H:Si$_{0.5}$Ge$_{0.5}$(100)-2×1 with both atoms of every dimer singly H-terminated, band of the bend of SiH bonded to three Ge (2 modes per cell) at the reacting site before the step Si-H* + SiMe3(NMe2) → Si-SiMe3* + HNMe2, 1.2 nm² per periodic cell by r2SCAN+rVV10 (remark: one random arrangement of the alloy) => ν̃_harm of the band's lowest-wavenumber component 605 cm-1, harmonic wavenumber of the highest mode in the band 609 cm-1
gaseous P(O)H2, name: dihydridooxophosphorus by ωB97X-D3(BJ) => phosphorus–oxygen distance 1.493 Å, center-to-ligand P-H separation 1.418 Å, bond angle ∠(H–P–H) 102 °, bond angle ∠(H–P–O) 114 °
amorphous In-Ga-Zn-O (In:Ga:Zn = 2:1:2), O atom (bonded to 3 In; 2.79 Å from the defect) at interstitial H (charge -1; as H on metal; nearest metals Ga at 1.7 Å, In at 1.9 Å, In at 3.0 Å, Ga at 3.0 Å and In at 3.2 Å) by DFT (r2SCAN) (remark: not checked against measurements; a learned potential made the glass; usually not the lowest form at this charge; without the cell's charged background, about 0.2 eV higher per unit of positive charge; with the core hole its sign may differ) => O 1s binding energy shift without final-state effects, relative to the O average in the defect-free film -0.31 eV, ΔE$_B$(O 1s, initial state) with respect to the same site in the defect-free cell -0.01 eV
gaseous SiEtCl3⁻, doublet, anion of: trichloro(ethyl)silane by ωB97X-D3(BJ) => center-to-ligand Si-C separation 1.891 Å, shortest distance from the central silicon atom to a ligand chlorine atom 2.122 Å, longest centre–ligand distance r$_{max}$(Si–Cl) 2.285 Å, smallest C–Si–Cl valence angle 96 °, largest C–Si–Cl bond angle 104 °, smallest Cl–Si–Cl bond angle 99 °
Cu (copper) (space group Fm$\bar{3}$m), cleavage fracture along a (111) sheet of B_i defects, 4.52 B atoms/nm² (1 per 4 primitive surface cells), charge-neutral supercell, cleaved between atomic layers 2.06 Å apart by DFT (r2SCAN) => unrelaxed separation energy at an opening displacement of 0.25 Å 0.263 J/m2, unrelaxed separation energy at an opening displacement of 0.45 Å 0.689 J/m2, unrelaxed separation energy at an opening displacement of 0.58 Å 1.000 J/m2, unrelaxed separation energy at an opening displacement of 0.65 Å 1.170 J/m2, unrelaxed separation energy at an opening displacement of 0.9 Å 1.741 J/m2, unrelaxed separation energy at an opening displacement of 1.4 Å 2.606 J/m2
gaseous MoCp(NO), name: (cyclopentadienyl)(nitrosyl)molybdenum by ωB97X-D3(BJ) (remark: a ground state's spin is unsure) => zero-point energy 2.512 eV
Cu$_2$O(100) slab with 5.6 bridge-bonded OH per nm² (native Cu oxide model), tricarbonyl(trimethylenemethane)ruthenium adsorbed on a full inhibitor layer of aniline (bound by aniline + OH* → C6H6N* + H2O; 4.2 per nm²), less one molecule per cell,, 1.43 nm² surface unit cell, gas-phase pressure of 10 Pa by transition-state theory on optB88-vdW//r2SCAN+rVV10 (remark: not checked against measurements; with estimated vibrations) => log10(equilibrium coverage) of the molecularly adsorbed species at 250 °C, as a fraction of sites and with reactions neglected -6.4
amorphous SiO$_2$ surface with 4.1 OH groups per nm², band of the O-H stretch of hydrogen-bonded OH bonded to Si (one mode per cell) at the reacting site before the step O-H* + O-MoCl4* → (O)2MoCl3* + HCl (earlier: MoCl5 binds at O-H and loses Cl as HCl), 1.5 nm² per periodic cell by rev-vdW-DF2 (remark: such values missed their lab check in r2SCAN+rVV10; one small patch, and a learned potential made the glass) => harmonic vibrational frequency 3538 cm-1
W (space group Im-3m), free-standing 1.19 nm diameter [111] nanowire, 19 atoms per repeat, 300 K, current along the wire by RPBE on rescaled r2SCAN geometries (remark: not checked against measurements) => Sharvin conductance at a Fermi-level offset of -0.2 eV 16.9 G₀, Sharvin conductance at a Fermi-level offset of -0.1 eV 16.5 G₀, Sharvin conductance at a Fermi-level offset of +0.1 eV 16.3 G₀, Sharvin conductance at a Fermi-level offset of +0.2 eV 14.4 G₀
MoO$_2$Cl$_2$ on Si-terminated tetragonal MoSi$_2$(112) in the presence of preadsorbed chlorine (8.1 × 10¹⁴ atoms/cm²), slab cell with a surface area of 1.24 nm² by rev-vdW-DF2 (remark: the surface itself rearranges; the layer rearranges into a higher form than its reference, and a lower one may exist; it may split as it lands; the layer has a lower arrangement that the search missed; may include a further rebuilding of the surface) => net Bader charge of the adsorbate -2.79 e, adsorption-induced work function change -0.04 eV, largest harmonic frequency of the adsorbed species 725 cm-1
isolated neutral Na–Sb diatomic system, most stable electronic state found within the spin-unrestricted approach by scalar-relativistic ωB97M-V (remark: unlike r2SCAN's) => N$_α$ − N$_β$ at R = 1.6 Å 0.00
amorphous In-Ga-Zn-O (In:Ga:Zn = 5:1:6), Ga atom (bonded to 4 O; 2.57 Å from the defect) at interstitial H (charge +1; as a hydroxyl; nearest metals Zn at 2.5 Å, In at 2.5 Å, Ga at 2.6 Å, Zn at 2.7 Å and Zn at 3.0 Å) by HSE06 on r2SCAN geometries (remark: such values missed their lab check; a learned potential made the glass; includes a lasting rearrangement of the glass) => nuclear quadrupole coupling constant C_Q of ⁷¹Ga -20.5 MHz
reaction CH$_2$FI(g) → CH$_2$I(g) + F(g) by r2SCAN-D4//ωB97X-D3(BJ) (remark: not checked against measurements) => D_0 4.47 eV
In-substituted SrTiO$_3$ perovskite (2 In replacing Ti, 1 O vacancy, 8-f.u. cell), minimum-energy configuration among those sampled, fully optimized, P1 symmetry, a ≤ b ≤ c in pseudocubic notation by r2SCAN+rVV10 (remark: this method missed its lab check; the cell is polar, so this may be a frozen ferroelectric's response; omits the quantum motion that keeps real SrTiO3 non-polar) => soft-mode frequency ω$_s$ in the a direction 82 cm-1, frequency of the b-polarised soft phonon 50 cm-1, soft-mode frequency along the c axis 50 cm-1, fractional soft-mode contribution to ε$_{ion}$ along a 0.28, proportion of the ionic dielectric response along b arising from the soft phonon 0.19, soft-mode fraction of the ionic dielectric constant along c 0.11
rutile-phase TiO$_2$ containing 1 Sr in place of Ti and 1 vacant O site per 8 formula units, most stable ordering identified (Cm), optimized at zero stress, undistorted rutile axes labeled so that a ≤ b by DFT-LDA (remark: the same calculation in PBEsol on the r2SCAN+rVV10 structure missed its lab check; its symmetry isn't settled) => clamped-ion permittivity ε$_∞$,a 5.29, ε$_∞$ (E ∥ b) 5.29, high-frequency relative permittivity parallel to the c axis 5.88
amorphous In-Ga-Zn oxide (In:Ga:Zn = 5:1:3), O atom (bonded to 2 In and 2 Zn at 1.93 to 2.26 Å), defect-free, quenched sample 4 by LAK on r2SCAN geometries (remark: such values missed their lab check; a learned potential made the glass) => nuclear quadrupole coupling constant C_Q of ¹⁷O -1.79 MHz